Simulation summary

| Compound | Symmetry | System | Method | Remark | Result |
|---|---|---|---|---|---|
| a shorted capacitor of tetragonal (P4mm) PbZr0.5Ti0.5O3 (001) between Co-ended CoAl(001) electrodes | - | 17 cation planes thick, ending in PbO, ordered alloy, CsCl-type CoAl strained to fit the film, abrupt single-domain model, planes counted from the interface that the polarization points away from | r2SCAN+rVV10 | not checked against measurements | avg. cation Bader charge, cation plane no. 1 1.32 e; avg. cation Bader charge, cation plane no. 2 2.46 e; avg. cation Bader charge, cation plane no. 3 1.40 e; avg. cation Bader charge, cation plane no. 4 2.46 e; avg. cation Bader charge, cation plane no. 5 1.40 e; avg. cation Bader charge, cation plane no. 6 2.46 e |
| the reaction SiH3N(CH3)2* → SiH2N(CH3)2* + H* on Ru/Si-terminated CsCl-type RuSi(110) precovered with 2.1 tmm per nm² | - | 0.97 nm² cell, tmm: trimethylenemethane | harmonic transition-state theory on rev-vdW-DF2 | this method missed its lab check on clean surfaces' barriers; an adsorbed state may be short-lived; it may split as it lands; may be too fast, as any rise to the separated fragments isn't counted | log10 of the forward rate constant in s⁻¹ at 200 °C 10.2; log10 of the forward rate constant in s⁻¹ at 300 °C 10.8; log10 of the forward rate constant in s⁻¹ at 400 °C 11.2 |
| NbB2 | P6/mmm | Pt on B's site | RPBE on r2SCAN geometries | not checked against measurements | defect formation energy of dissolved Pt, chemical potentials fixed by bulk Pt and bulk B 2.12 eV |
| clean iridium (111) surface | - | ordered monolayer of the alkyne C20H38 (R-C≡CH → RCC* + ½ H2, R = octadecyl), 5.24 molecules/nm², 1 per cell | r2SCAN+rVV10 on rev-vdW-DF2 geometries | this kind of calculation missed its lab check; such changes were mostly too negative | WF shift vs. uncoated substrate -2.68 eV |
| indium zinc oxide (amorphous, 1 In per 2 Zn) | - | In atom (with a share of the trapped electrons; neighbours O at 2.14, 2.15, 2.19 and 2.43 Å; nearest metal Zn at 2.61 Å; 1.64 Å from the defect) at an O vacancy (charge 0; the missing O was bonded to 1 In and 3 Zn; nearest metals Zn at 1.6 Å, In at 1.6 Å, Zn at 2.2 Å, Zn at 2.8 Å and In at 3.3 Å) | DFT (r2SCAN) | not checked against measurements; a learned potential made the glass; it may ionize in a larger cell; with the core hole its sign may differ | initial-state In 1s binding energy relative to the average for indium in the defect-free film 0.22 eV; change in the atom's initial-state In 1s binding energy on introducing the defect -0.17 eV |
| gallium zinc oxide (amorphous, 2 Ga per 1 Zn) | - | O atom (bonded to 3 Ga; 3.69 Å from the defect) (the lower in coupling of 2 such) at interstitial H (charge +1; as a hydroxyl; nearest metals Zn at 2.3 Å, Ga at 2.4 Å, Zn at 2.5 Å, Ga at 2.7 Å and Ga at 3.2 Å) | HSE06 on r2SCAN geometries | such values missed their lab check; a learned potential made the glass; includes a lasting rearrangement of the glass | ¹⁷O quadrupolar coupling constant C_Q 5.08 MHz |
| low-cristobalite SiO$_2$(101) (single-silanol coverage: 4.9 nm⁻²) | - | band of the antisymmetric Si-Cl stretch of Cl bonded to Si (2 modes per cell) at the reacting site after the step O-SiMe3* + SiCl4 → O-SiCl3* + SiMe3Cl (earlier: SiMe3(NMe2) binds at O-H and loses NMe2 as HNMe2), cell area 1.6 nm² | r2SCAN+rVV10 | such values missed their lab check in r2SCAN+rVV10; the product may have lower forms | ω$_{harm}$ (intensity-weighted mean) 610 cm⁻¹; harmonic wavenumber after deuteration (H → D) 600 cm⁻¹ |
| aminated monoclinic HfO2(001), with 3.8 bridging NH2 and 3.8 bridging OH per nm², then modified (NH2 replaced by Cl: 0.9 per nm²) | - | recoil ejection of HfCl from the surface, single-trajectory MD, 17.14 eV recoil of the whole HfCl group along the outward surface normal, 5 Hf-O bonds to the surface, Hf 2.54 Å below the highest atom, 1.06 nm² cell, 0 K, departing fragment including ligands taken along by the kicked atoms and excluding any that broke off | r2SCAN molecular dynamics | may be off, as the trajectory didn't conserve energy well | normal kinetic energy of the departing fragment at 119.8 fs 5.22 eV; normal kinetic energy of the departing fragment at 142.3 fs 4.99 eV; normal kinetic energy of the departing fragment at 167.8 fs 3.86 eV; normal kinetic energy of the departing fragment at 194.8 fs 3.69 eV; normal kinetic energy of the departing fragment at 221.8 fs 3.71 eV; normal kinetic energy of the departing fragment at 251.8 fs 3.16 eV |
| HfO$_2$ film on the Si(001) substrate | - | O atom (bonded to 4 Hf at 2.16 to 2.22 Å; 4.1 Å from the defect's centre; 3.5 Å into the amorphous HfO2 from the interface) at an O vacancy (charge 0; 1.0 Å into the amorphous HfO2 from the interface) in a stack | HSE06 ΔSCF | atoms' shifts narrowly missed their lab check; one small model of the interface | ΔBE(O 1s) vs. the interior mean of defect-free amorphous HfO$_2$ 0.49 eV |
| amorphous La2Si2O7 | - | one He atom, at one cell's bottleneck, in a ring of 2 La, 2 Si and 4 O atoms, centred 1.91 Å from the nearest atom of the undisturbed glass, closest contact He to O 2.24 Å, at the transition state | r2SCAN+rVV10 | a learned potential made the glass | net charge on the He atom by Bader partitioning -0.04 e; maximum displacement magnitude among the glass matrix atoms 0.51 angstrom; distortion energy of the glass matrix 0.30 eV |
| fluorinated wurtzite ZnO(10$\bar{1}$0) with 11.9 F per nm² | - | surface Zn atom (bonded to 2 O and F, and to 2 Cl of the adsorbate; 1.5 Å below the adsorbate-free surface's top heavy atom) beside reacted ZrCl4 (split into Cl3F2Zr (with F2 from the slab, on O and Zn) and Cl (on Zn)), at a coverage of 0.75/nm² | r2SCAN ΔSCF on r2SCAN+rVV10 geometries | its lab check passed, but had no case like this; the surface is metastable, as it has a lower form; other products may be lower | Zn 2p3/2 core-level shift with respect to the substrate line 1.00 eV; Zn 2p3/2 BE shift from the substrate line (initial-state part only) 0.69 eV; final-state contribution to the Zn 2p3/2 core-level shift relative to the substrate peak 0.31 eV |
| Bi at the coincidence interface of Mo(001) with TiN(001) | - | substituting on the most open Mo site, one solute atom per 0.79 nm², matched at 8:9 surface cells, rotated by 45°, TiN strained by -0.7% and -0.7% | DFT (r2SCAN) | not checked against measurements; an idealized interface, with no sites tried inside the TiN | ΔE$_{seg}$ (bulk Mo substitutional reference, negative = exothermic segregation) -0.82 eV |
| beta-Si$_3$N$_4$ | - | N vacancy next to a substitutional B impurity at the Si site, on N bonded to 3 Si at 1.73 Å on average, magnetization 1 μB per cell at charge -1 and 0 μB per cell at charge -2 | HISS + one-dimensional multiphonon theory with HSE06 coupling | one charge is never the lowest (negative U); the pair isn't bound at some charges; one vibration describes it poorly; such values missed their lab check badly, and real capture can be far faster | direct NMP electron capture cross section, 300 K, charge state -1 2.7e-20 cm² |
| gallium zinc oxide (amorphous, 1 Ga per 1 Zn) | - | Zn atom (bonded to 4 O and 1 H; to 4 O without the defect; 1.82 Å from the defect) at interstitial H (charge -1; as H on metal; nearest metals Zn at 1.7 Å, Zn at 1.8 Å, Ga at 3.0 Å, Ga at 3.1 Å and Ga at 3.1 Å) | DFT (r2SCAN) | such values missed their lab check; a learned potential made the glass; usually not the lowest form at this charge; the sign means little, as η is near 1 | nuclear quadrupole coupling constant C_Q of ⁶⁷Zn 23.1 MHz; EFG asymmetry parameter η 0.93 |
| bare (110) surface of NiAl | - | ordered monolayer of the thiol C11H24OS (R-SH → RS* + ½ H2, R = 11-hydroxyundecyl), 4.33 molecules/nm², 1 per cell | rev-vdW-DF2 | not checked against measurements | monolayer formation energy per molecule from the uncoated substrate and the vapor (negative values favorable) -2.10 eV; reaction energy per unit area relative to the uncoated surface and gas-phase molecules (negative = favorable) -9.1 eV/nm²; work function of the surface without the monolayer 4.95 eV |
| ($\bar{1}$11)-oriented monoclinic ZrO$_2$ after surface hydroxylation (4.5 × 10¹⁴ OH/cm² in bridging sites) | - | surface O atom (bonded to 3 Zr, and to Hf of the adsorbate; 0.7 Å below the adsorbate-free surface's top heavy atom) beside intact adsorbed HfCp2Cl2, at a coverage of 0.75/nm² | r2SCAN+rVV10 | partly dissociated, with a bond stretched by over 18%; at best metastable, as a reacted form is lower; a bond of the surface opens | O-Zr bond length (min) 2.23 angstrom; d$_{max}$(O–Zr) 2.46 angstrom; bond length between surface O and adsorbate Hf 2.23 angstrom |
| gas-phase conversion of TaBr$_2$F$_3$ to TaBrF$_4$ via protonolysis by HF with release of HBr | - | - | PBE0-D3(BJ)//ωB97X-D3(BJ) | the same calculation in ωB97M-V missed its lab check on transition metals' reaction enthalpies | ΔH of reaction at 298 K -27.8 kJ/mol |
| MgO | Fm-3m | B on Mg's site next to B on Mg's site, charge 0, atom: B with 3 O at 1.49 to 1.62 Å, 1 B at 1.61 Å and 3 Mg at 2.47 to 2.51 Å, part of the defect | r2SCAN ΔSCF | such values missed their lab check, which had only other elements | B 1s XPS chemical shift vs. B on the Mg site (q = +1) -3.33 eV; initial-state contribution to the B 1s core-level shift relative to substitutional B on the Mg site in charge state +1 -2.91 eV; B 1s XPS shift due to final-state effects (referenced to boron substituting for magnesium in the +1 charge state) -0.42 eV |
| MoCp(CO)2(NO) adsorbed on Mo(110) precovered with 4.6 O per nm² | - | surface cell area 1.75 nm² | rev-vdW-DF2 | this method missed its lab check on clean surfaces; an adsorbed state may be short-lived; it may split as it lands | shift in adsorption energy vs. the clean surface (positive if weaker) 0.14 eV |
| alpha-SnO | P4/nmm | interstitial H, charge +1, C1 but nearly Cs symmetry, atom: the defect's H, with 1 O as neighbours | DFT (r2SCAN) | the structure may be metastable in r2SCAN | highest local vibrational mode (LVM) frequency with only this atom allowed to move 3174 cm⁻¹; ν̃_E (intermediate-stiffness axis, all other atoms fixed) 1028 cm⁻¹; lowest principal Einstein frequency of the atom with the rest of the lattice held fixed 783 cm⁻¹ |
| the gas-phase dissociative ionization e⁻ + RhCp(vtms)(CO) → RhCp(vtms)⁺ + CO + 2 e⁻ | - | vtms: vinyltrimethylsilane | PBE0-D3(BJ)//ωB97X-D3(BJ) | not checked against measurements | thermochemical onset at 0 K 8.08 eV |
| reaction Ru(cymene)(chd)* → Ru(cyclo[C(CH(CH2)(CH3))CHCHC(CH3)CHCH])(chd)* + H* on Ru(10-15) precovered with 0.6 cymene per nm² | - | 1.69 nm² cell, chd: 1,3-cyclohexadiene, cymene: p-cymene | harmonic transition-state theory on r2SCAN+rVV10//rev-vdW-DF2 | the same calculation in rev-vdW-DF2 missed its lab check on clean surfaces' barriers; the search may have missed a lower arrangement of the layer; may be too fast, as any rise to the separated fragments isn't counted | decadic logarithm of the reactive sticking coefficient at 300 °C in the absence of blocking by the layer 0.0 |
| interstitial Mo inside the layer of free-standing monolayer MoSi$_2$N$_4$ | - | - | dielectric-dependent range-separated hybrid r2SCAN | the same atoms are lower as another defect; a charge is only barely stable; such values missed their lab check | acceptor ionization energy (−/0) 2.80 eV; transition level ε(−/0) measured down from the CBM 0.05 eV; (0/-1) charge transition level relative to the vacuum level -3.22 eV |
| cubic BN (F-43m) with C on 6.25% of the N sites (5.3×10²¹ cm⁻³) | - | periodic array of neutral dopants, at the undoped r2SCAN lattice, no spin-orbit coupling | HSE06 on r2SCAN geometries | not checked against measurements | conduction band edge shift ΔE$_c$ on doping (lowest split level) 0.152 eV; CB-edge spectral weight in the lowest split level 67 %; dopant-induced shift of the second-lowest CBM sublevel 0.390 eV; spectral weight of the first excited sublevel of the split conduction band minimum (CBM) 33 % |
| titanium in place of an ruthenium atom in amorphous Ru$_{46}$W$_{28}$N$_{26}$ | - | average over sites | PBEsol on r2SCAN geometries | not checked against measurements; a learned potential made the glass; some hops don't start from their lowest state; some hops differ from the host atom's; only 2 sites gave a value; sites were chosen for an easy hop of the host's atom | binding energy with an adjacent ruthenium vacancy, positive when binding is favorable 0.31 eV |
| vacuum-separated ZrO$_2$ (101) slab containing 6 cation planes and constructed from the tetragonal structure (space group P42/nmc) | - | hkl for a 3.6 × 3.6 × 5.2 Å cell, adsorbate-free, 1 Zr → Be substitution + 1 O vacancy per 45 Å² cell, Be in cation layer 1 from the surface | one-shot HSE06 on r2SCAN+rVV10 orbitals and geometries | not checked against measurements | incorporation energy per Be dopant from wurtzite BeO, with monoclinic ZrO$_2$ as by-product 0.840 eV per Be |
| α-Al2O3 | R-3c | As on Al's site, net spin 0 μB at charge +2 and 1 μB at charge +1 | HISS | one charge is never the lowest (negative U); from an extrapolated curve; such barriers missed their lab check, and real ones can be far lower | ΔE$_b$ for electron capture, q = +2 (classical, from potential energy curves along the configuration coordinate) 0.64 eV |
| amorphous In-Zn oxide (In:Zn = 1:1) | - | O atom (bonded to 2 In and 1 Zn at 1.95 to 2.09 Å), defect-free, quenched sample 7 | DFT (r2SCAN) | such values missed their lab check; a learned potential made the glass | ¹⁷O quadrupolar coupling constant C_Q 4.25 MHz; EFG asymmetry parameter η 0.62 |
| the aqueous cleavage of the Ge-Ge bond of Ge(OGeH3)(GeH3)2-GeH3 (a cluster model of germanium under its native oxide) by F⁻ | - | 3 further explicit waters, etchant at 1 mol/L, direct path with no adduct | ωB97M-V/SMD//B3LYP-D4 | this method missed its lab check; no saddle was found, so a constrained structure stands in for it | electronic energy of the first transition state relative to the separated reactants (Ge-F forms and Ge-Ge breaks) 45.8 kJ/mol |
| O vacancy near the interfaces of Hf$_{0.5}$Zr$_{0.5}$O$_2$ over SiO$_2$ on Si(001) | - | 0.9 Angstrom into the amorphous SiO$_2$ layer from interface 2, the first SiO$_2$–Hf$_{0.5}$Zr$_{0.5}$O$_2$ interface, site bonded to 1 Si + 1 Zr | hybrid DFT (HSE06) | one site in one model; one charge is only metastable; includes a wider rearrangement of the stack; this method missed its lab check | E$_t$ − E$_v$ (+2/0), Si 1.79 eV; E$_c$ − E(+2/0), Si -0.67 eV; Fermi level above the amorphous SiO$_2$ VBM at which charge states +2 and 0 have equal formation energy 5.34 eV; E$_C$ − E$_t$ (+2/0, a-SiO$_2$) 2.13 eV; Fermi level above the amorphous Hf$_{0.5}$Zr$_{0.5}$O$_2$ VBM at which charge states +2 and 0 have equal formation energy 4.90 eV; E$_C$ − E$_t$ (+2/0, a-Hf$_{0.5}$Zr$_{0.5}$O$_2$) 0.41 eV |
| macedonite (TiPbO$_3$) | - | interstitial Ar atom, dopant-favourable growth limit, μ_Ar − μ_Ar(elemental) = 0 eV | r2SCAN with HSE06 band edges | a lower state may be missing; the guest may have taken a host atom's site; not checked against measurements | ΔE$_f$(q = +4) with the Fermi energy at the VBM 3.06 eV; ΔE$_f$(q = +2) with the Fermi energy at the VBM 3.51 eV; ΔE$_f$(q = 0) with the Fermi energy at the VBM 5.22 eV; formation energy with the Fermi level at midgap 5.22 eV |
| polar Pca2₁ HfO$_2$ containing La on 6.25% of cation sites together with compensating O-site vacancies on 1.56% of O sites | - | uniform switching through the tetragonal structure, (111) film, ε$_{biax}$ = +1%, one quasirandom Hf$_{30}$La$_2$O$_{63}$ cell | DFT (r2SCAN) | not checked against measurements | ferroelectric switching energy barrier 77.1 meV per formula unit; ΔE(reversed − initial), same dopant site occupancy 41.9 meV per formula unit; spontaneous polarization P$_s$ (half the switched charge along c) 43.6 μC/cm² |